{"compound": "bare Ge(100), with buckled dimers (p(2×2))", "system": "Sn atom (in C6H18N3Sn; bonded to 3 N, and to Ge of the surface) of the adsorbed product of the step Sn(NMe2)4 → Sn(NMe2)3* + NMe2*, coverage 0.78 per nm²", "method": "r²SCAN ΔSCF on r²SCAN+rVV10 geometries", "remark": "not checked against measurements; the product may have lower forms; less sure, as electrons probably drifted into a level that the hole pulls down", "core-level Sn 3d5/2 binding-energy shift relative to Sn bonded to 4 N in gaseous Sn(NMe2)4 [eV]": 0.06, "final-state (screening) part of the Sn 3d5/2 shift (relative to Sn bonded to 4 N in gaseous Sn(NMe2)4) [eV]": -2.20}
{"compound": "gaseous SiH3(NEt2)", "system": "name: (diethylamino)silane", "method": "binary-encounter-Bethe (BEB) theory on G0W0 levels//ωB97X-D3(BJ)", "remark": "not checked against measurements", "Maxwellian electron-impact ionization rate coefficient at Te = 2 eV [m³/s]": 4.3e-16, "Maxwellian electron-impact ionization rate coefficient at Te = 3 eV [m³/s]": 3.5e-15, "Maxwellian electron-impact ionization rate coefficient at Te = 5 eV [m³/s]": 2.4e-14, "Maxwellian electron-impact ionization rate coefficient at Te = 10 eV [m³/s]": 1.3e-13}
{"compound": "In4AsP3", "space_group": "P-43m, #215", "system": "Ar interstitial, ordered alloy", "method": "r²SCAN+rVV10", "argon Bader net charge at a total defect charge of +2 [e]": -0.07, "argon Bader net charge at a total defect charge of 0 [e]": -0.14}
{"compound": "sphalerite ZnSe", "system": "In substituting for Zn neighboring a vacant Se site, ground-state structure at each charge state q", "method": "DFT (r2SCAN)", "remark": "the pair may not be bound; one charge would lose its carrier to a band; not checked against measurements", "transition level ε(3+/+) measured from the VBM [eV]": -0.07, "dε(+3/+1)/dP, referenced to the VBM [meV/GPa]": -110, "∂(E_CBM − ε(+3/+1))/∂P [meV/GPa]": 175}
{"compound": "aqueous conversion of [As(C4H3O6)(OH)]⁻ (trigonal pyramidal, singlet, ligand bound by 1 alcohol O and 1 carboxyl O, protonated at alcohol O) to [As(C4H3O6)(OH)(H2O)]⁻ (seesaw, singlet, ligand bound by 1 alcohol O and 1 carboxyl O, protonated at alcohol O)", "system": "balanced by liquid water; ligand, in any protonation state: L-tartrate", "method": "ωB97M-V/SMD//B3LYP-D4 with 12 explicit outer waters and a learned potential's vibrations", "remark": "not checked against measurements; unsure by about 10 kJ/mol", "standard Gibbs energy change at 25 °C [kJ mol⁻¹]": 2.0}
{"compound": "one Ag adatom at the A step of Hf(0001), the step with a square microfacet", "method": "transition-state theory on r²SCAN+rVV10 with PBEsol's prefactor", "remark": "this method missed its lab check on barriers; the slab's magnetism may be an artefact", "periphery-diffusion hopping rate per path along the foot of the step at 25 °C [s⁻¹]": 1.1e+07, "periphery-diffusion hopping rate per path along the foot of the step at 100 °C [s⁻¹]": 1.3e+08, "periphery-diffusion hopping rate per path along the foot of the step at 250 °C [s⁻¹]": 2.1e+09, "periphery-diffusion hopping rate per path along the foot of the step at 400 °C [s⁻¹]": 9.7e+09}
{"compound": "Mg-doped 3C-SiC (F-43m) with 6.25% of the C sites substituted (3.0×10²¹ cm⁻³)", "system": "neutral impurities periodically arranged on sites of 3m symmetry, undoped crystal's r2SCAN cell dimensions, no spin-orbit interaction", "method": "HSE06 on r²SCAN geometries", "remark": "not checked against measurements; another form is close in energy, and other methods may prefer it", "theoretical VBM-referenced mean energy of the in-gap impurity band (IB) [eV]": 1.65, "theoretical bottom of the impurity band in the band gap, measured from the valence band maximum [eV]": 1.36, "theoretical energy above the VBM of the top of the impurity band in the bandgap [eV]": 1.98, "filling fraction of the dopant-induced band in the gap [%]": 100, "Mg character of the in-gap impurity band [%]": 4, "contribution of the atoms neighboring Mg to the in-gap impurity band [%]": 41}
{"compound": "substrate-free ZrO2 film with a thickness of 6 cation layers, cut parallel to the (001) plane of the polar Pca21 crystal", "system": "P along [001], 1×2 supercell, 2 each of OH⁻ on the (+) polar surface and H⁺ on the (−) polar surface, Zr-site doping with 1 Be plus 1 O vacancy per 53 Å² supercell, Be in cation layer 1 counted from the (+) surface", "method": "PBEsol on r²SCAN+rVV10 geometries", "remark": "the same calculation in r2SCAN+rVV10 missed its lab check; includes a lasting rearrangement of the host; includes a rearrangement of a face with the dopants in the middle", "Be dopant segregation energy referenced to the mid-film position, negative for favorable segregation [eV per Be]": -0.479}